Computed values

Compound, System, Functional, Remark, Result
fluorine substituting for oxygen in amorphous gallium zinc oxide with Ga:Zn = 5:1, "site: O, original bonds: O–Ga 1.79 Å, O–Ga 1.88 Å, O–Ga 1.91 Å", DD-PBE0, a learned potential made the glass; not checked against measurements; one site in one model; one of its charges may have a lower form; it settled at another place or with other bonds, trap depth E_c − E_t (-/+) 0.93 eV
an O vacancy in amorphous In-Sn-Zn oxide (In:Sn:Zn = 1:1:1), mean over sites, DD-PBE0, "a learned potential made the glass; not checked against measurements; leaves out sites that trap nothing, so probably too deep for the whole film; some of its traps are shallow in r2SCAN, and may ionise in a larger cell", "trap depth E_c − E_t (0/2+) -0.09 eV; (+2/0) charge transition level below the conduction band minimum, after any downhill hop in each charge state -0.21 eV; +2/0 transition level below the conduction band, with both charges kept at one site 0.22 eV"
nitrogen substituting for oxygen in amorphous indium zinc oxide with In:Zn = 5:1, mean of the values at the individual sites, HSE06, "a learned potential made the glass; not checked against measurements, and a related check on crystals missed; the RPA puts such levels lower in energy", trap depth E_c − E_t (-/+) 0.13 eV
fluorine substituting for oxygen in amorphous indium gallium oxide with In:Ga = 2:1, "O site, originally CN = 4 with r(O–In) = 2.12, 2.15, 2.24, 2.26 Å", HSE06 (relaxed in HSE06), a learned potential made the glass; not checked against measurements; one site in one model; one of its charges may have a lower form; it settled at another place or with other bonds; includes a lasting rearrangement of the glass, trap depth E_c − E_t (-/+) -1.31 eV
interstitial O in amorphous Ga-Zn oxide (Ga:Zn = 1:5), "at a site where it rests at charge 0 as a peroxide ion, with O bonded to Zn at 2.02 Å, Zn at 2.03 Å, Zn at 2.10 Å, and O bonded to Zn at 1.96 Å, Zn at 2.16 Å", HISS, "a learned potential made the glass; not checked against measurements, and a related check on crystals missed; a single hole may be bound too weakly; one site in one model; a lower form exists; includes a lasting rearrangement of the glass", trap depth E_c − E_t (2-/-) 1.99 eV; trap level E_t − E_v (2-/-) 1.38 eV
a-InGaZnO4:O_i, "at a site where it rests at charge 0 as a peroxide ion, with O bonded to Ga at 1.86 Å, and O bonded to Zn at 2.01 Å, In at 2.15 Å", r²SCAN, "a learned potential made the glass; not checked against measurements, and a related check on crystals missed; the RPA puts such levels lower in energy; one site in one model; includes a lasting rearrangement of the glass", trap depth E_c − E_t (2-/0) 0.94 eV
interstitial H in amorphous In-Si-O with an In/Si atomic ratio of 14/1, "sample #5, 152 atoms", HSE06, a learned potential made the glass; not checked against measurements; the RPA puts such levels lower in energy, "(+1/-1) CTL below the CBM (minimum-energy site for each charge, hydridic H only at -1) -1.48 eV; E_C − ε(+1/-1) with each charge state at its lowest-energy site -1.07 eV"
interstitial O in amorphous Ga-Zn-O with an Ga/Zn atomic ratio of 1/1, "site whose relaxed q = 0 state is a peroxy group, bonds in Å: first O to Ga 1.93 and Zn 2.02, second O to Zn 1.96 and 1.96", DD-PBE0, "a learned potential made the glass; not checked against measurements, and a related check on crystals missed; a single hole may be bound too weakly; one site in one model; may include the glass's own relaxation", trap depth E_c − E_t (-/0) 1.73 eV; trap depth E_c − E_t (2-/-) 2.16 eV; trap level E_t − E_v (-/0) 2.68 eV; trap level E_t − E_v (2-/-) 2.25 eV